DFT results

PBE0-D3(BJ)//ωB97X-D3(BJ) predicts that the gas-phase dissociative electron attachment e⁻ + GeEtCl2 → GeEtCl + Cl⁻ (remark: not checked against measurements) has an E<sub>th</sub> (thermochemical, 0 K) of -0.72 eV.

r2SCAN+rVV10 gives the H<sub>2</sub>O/Ge(100) adsorption system, bare p(2×2) substrate with buckled dimers (non-dissociative adsorption, θ = 0.78 nm⁻²) (remark: this method missed its lab check) an adsorbate binding energy E<sub>b</sub> (more negative = stronger binding) of -0.65 eV.

DFT (r2SCAN) gives m-Hf<sub>0.5</sub>Zr<sub>0.5</sub>O<sub>2</sub> (space group P21/c) with uncompensated oxygen vacancies at 3.12% of oxygen sites (in-plane cell vectors of the polar phase's (001) plane scaled by +2% biaxial strain, own orientation of lowest energy, one special quasi-random Hf<sub>16</sub>Zr<sub>16</sub>O<sub>62</sub> cell) (remark: not checked against measurements) a calculated VBM–CBM gap (counting any defect levels) of 1.17 eV.

rev-vdW-DF2 on r2SCAN+rVV10 geometries gives the reaction Hf-O + HCl → Hf-Cl + H-O of one molecule with one Hf-O bond in amorphous phase of HfO<sub>2</sub> (one 1.92 Å bond screened for low saddle-point and product energies, nearest neighbours 7 O for the attacked Hf and 2 Hf for the leaving O, whose bond angle is 113°) (remark: the same calculation in r2SCAN+rVV10 missed its lab check on reaction energies; a learned potential made the glass; other bonds change too; the search is unsure in glasses with a metal; the molecule falls apart with no barrier; the attacked bond doesn't fully break) a ΔE<sub>r</sub> with respect to the isolated gas molecule and the empty glass host (exothermic if < 0) of -0.41 eV.

PBEsol on rescaled r2SCAN geometries predicts that a free-standing 1.24 nm thick (010) film of TiSi2 (Fddd) (with a the shortest axis and c the longest, 18 atomic layers, both faces Si-terminated and cut 0.72 Å above the next Ti layer, 300 K, current along [10-1]) (remark: not checked against measurements) has a width-normalized ballistic conductance of 7.32 G₀/nm, a specific ballistic conductance G<sub>b</sub>/A of 0.461 ×10¹⁵ S/m², a ballistic G/A as a fraction of the bulk value of 0.787 and a σ/σ<sub>bulk</sub> (same constant τ) of 0.549.

transition-state theory on r2SCAN+rVV10 predicts that the reaction [C2H3O2]* + Mo(C6H6)2 → [C2H3O2]Mo(C6H6)* + C6H6 at a full inhibitor layer of acetic acid (bound by AcOH + OH* → C2H3O2* + H2O; 5.4 per nm²), less one molecule per cell, on a-Al<sub>2</sub>O<sub>3</sub> slab with 7.2 surface OH per nm² (1.11 nm² slab cell, gas phase at 10 Pa) (remark: not checked against measurements; a lower path may exist; from a constrained structure, not a true saddle; one patch of a glass that a learned potential made; the constraint may raise the top; the reference layer relaxed to a lower form; the slab has a lower form; the true top may be higher; with estimated vibrations) has an Arrhenius activation energy of the reaction from the adsorbed state at 250 °C of 2.48 eV, a log10 of the pre-exponential factor for the reaction from the adsorbed state in s⁻¹ at 250 °C of 11.7 and a log10(k/s⁻¹) from the adsorbed state at 250 °C of -12.2.

DFT (r2SCAN) predicts that an O atom (bonded to 1 In and 2 Ga at 1.82 to 2.25 Å) in amorphous phase of InGaZnO<sub>4</sub> (270 K/ps quench) (non-defective cell, melt-quench realization 2) (remark: such values missed their lab check; a learned potential made the glass) has a ¹⁷O QCC (C_Q) of 4.62 MHz and an electric field gradient asymmetry parameter of 0.53.

harmonic transition-state theory on optB88-vdW//rev-vdW-DF2 gives the conversion of adsorbed MoOCl<sub>3</sub> and adsorbed boron into adsorbed MoOCl<sub>2</sub> and adsorbed BCl on Mo(110) (remark: the same calculation in rev-vdW-DF2 missed its lab check on barriers; only an estimate, as no saddle converged) a log10 of the forward rate constant in s⁻¹ at 200 °C, per site at unit coverages of 1.5, a log10 of the forward rate constant in s⁻¹ at 300 °C, per site at unit coverages of 3.6, a log10 of the forward rate constant in s⁻¹ at 400 °C, per site at unit coverages of 5.1 and a 300 °C reverse rate constant per site at unit coverages, log10(k/s⁻¹) of 5.1.

ωB97M-V/SMD//B3LYP-D4 gives silicon–oxygen bond rupture by the combined action of HF and HCl in water for the Si(OSiH<sub>3</sub>)<sub>2</sub>(CH<sub>3</sub>)–OSiH<sub>3</sub> cluster representing a low-k organosilicate (3 additional explicit water molecules, 1 M preassociated etchant, associative pathway) (remark: this method missed its lab check; the change with temperature is unreliable) an activation free energy at 80 °C (largest rise from the reactants or any earlier minimum) of 86.1 kJ/mol and a decadic logarithm of the Eyring–Polanyi rate per bond in s⁻¹ at 80 °C with the pre-formed etchant complex at 1 mol dm⁻³ of 0.1.

PBE0-D3(BJ)//ωB97X-D3(BJ) predicts that the gas-phase dissociation Ta(O)Me → TaMe + O (remark: not checked against measurements) has a BDE(0 K) of 7.98 eV.

ωB97M-V//ωB97X-D3(BJ) predicts that gaseous BCl2(NH3) (name: amminedichloroboron) (remark: not checked against measurements; spin-contaminated) has an electron affinity (vertical) of 0.07 eV.

r2SCAN+rVV10 gives a free-standing ZrO<sub>2</sub> slab (parent phase: tetragonal P42/nmc, orientation: (112), cation layers: 8) (indices referred to a 3.6 × 3.6 × 5.2 Å cell, 1 × (2 N substituting for 3 O) per 37 Å² surface cell on each side) (remark: not checked against measurements; it may have no barrier to the lower form; only metastable) an average M–O_3c bond length at the lower-vacuum-level surface of 2.16 angstrom and an average Bader charge of O bonded to 3 cations at the surface with the lower vacuum level of -1.34 e.